DFT results

indium(II) telluride [No. 194], free-standing 2D crystal, 2 layers by PBE+D3(BJ) => IP 5.05 eV
(110)-oriented ordered Ge<sub>0.4</sub>Si<sub>0.6</sub> surface [No. 12], 7.7 Å film, hydrogen-capped by PW91 => IP 4.88 eV
CaSO4 [F-43m], (110) surface, 6.0 Å film by GGA-PBE => IP 7.41 eV
GaInSSe [No. 160], free-standing 2D crystal, 2 layers by PBE+D3 (remark: doubtful) => IP 5.28 eV
Sb4S3Se3 [Pmc21], sheet, 1 layer by rev-vdW-DF2 (remark: doubtful) => IP 5.68 eV
2H-stannic sulfide [No. 164], free-standing 2D crystal, 1 layer by PBE0@PBE => IP 7.69 eV [experiment: SnS2 (P-3m1): ionisation energy = 6.44 eV (single crystal, 300 K, slight surface contamination, possible band bending, XPS)]
SrMgSeTe [R3m], (11-20) surface, 6.5 Å film by AM05 => IP 4.05 eV
(100)-oriented BaGeLi<sub>2</sub>S<sub>4</sub> surface [No. 121], 10.0 Å film by GGA-PBE => IP 6.12 eV
alpha-gallium germanium telluride, free-standing 2D crystal, 1 layer by r2SCAN+D3(BJ) => IP 5.21 eV
(10-10)-oriented wurtzite magnesium telluride surface [No. 186], 15.8 Å film by PBE+D3 => IP 5.85 eV
(100)-oriented As<sub>2</sub>Ga<sub>2</sub>InP surface [No. 44], 4.1 Å film by GGA-PBEsol => IP 5.29 eV
(11-20)-oriented ordered Sn<sub>0.25</sub>Ge<sub>0.75</sub> surface [No. 156], 4.2 Å film, hydrogen-capped by GGA-PBEsol => IP 5.36 eV
(11-20)-oriented BInP<sub>2</sub> surface [No. 160], 3.6 Å film by r2SCAN+rVV10 => IP 5.56 eV
rubidium hexafluorostannate(IV) [No. 164], (10-10) slab, 5.4 Å film by HSE06@PBE => IP 9.00 eV
(001)-oriented α-cristobalite germanium(IV) oxide surface, 5.5 Å film by GGA-PBE => IP 8.11 eV
(11-20)-oriented AsGa<sub>3</sub>Sb<sub>2</sub> surface [No. 156], 4.2 Å film by GGA-PBE => IP 4.82 eV
(010)-oriented Ag<sub>2</sub>GeS<sub>3</sub> surface [No. 36], 10.4 Å film by GGA-PBEsol => IP 5.58 eV
S<sub>5</sub>TeW<sub>3</sub> [No. 8], free-standing 2D crystal, 2 layers by DFT-LDA (remark: doubtful) => IP 4.60 eV
Se<sub>8</sub>Sn<sub>3</sub>Ti [No. 10], free-standing 2D crystal, 2 layers by PBE+D3(BJ) => IP 5.94 eV
(11-20)-oriented ilmenite sodium metabismuthate surface [No. 148], 5.6 Å film by HSE => IP 7.83 eV
(101)-oriented Hf<sub>2</sub>N<sub>2</sub>O surface [No. 139], 11.2 Å film by TPSS => IP 4.93 eV
(010)-oriented ordered Ge<sub>0.5</sub>Si<sub>0.5</sub>O<sub>2</sub> surface [No. 14], 8.7 Å film by GGA-PBE => IP 8.37 eV
(11-20)-oriented LaNaOSe surface [No. 160], 8.0 Å film by PBE+D3 => IP 4.34 eV
AlIn<sub>5</sub>Se<sub>3</sub>Te<sub>3</sub>, free-standing 2D crystal by HSE (remark: doubtful) => IP 5.98 eV
In2S3 [R-3], (11-20) surface, 9.7 Å film by HSE => IP 7.22 eV
(001)-oriented rock salt potassium fluoride surface, 16.3 Å film by HSE06@PBE => IP 7.79 eV [experiment: KF (Fm-3m): ionisation energy = 10.44 eV (photoelectric threshold)]
(110)-oriented magnesium monoxide surface [No. 225], 7.5 Å film by r²SCAN => IP 4.82 eV [experiment: MgO (Fm-3m): ionisation energy = 6.7 eV (MIES)]
CaMg2Sb2 [P-3m1], (0001) surface, 14.9 Å film by GGA-PBE => IP 3.62 eV
InAlAsSb [R3m], (11-20) surface, 8.7 Å film by GGA-PBE => IP 4.91 eV
boron nitride [No. 42], free-standing 2D crystal, 3 layers by DFT-LDA => IP 6.00 eV
(11-20)-oriented 4H-zinc monosulfide surface, 9.5 Å film by GGA-PBE => IP 6.17 eV [experiment: ZnS (phase not stated): ionisation energy = 7.5 eV (photothreshold)]
(110)-oriented rock salt lead monoselenide surface [No. 225], 13.2 Å film by GGA-PBE => IP 4.68 eV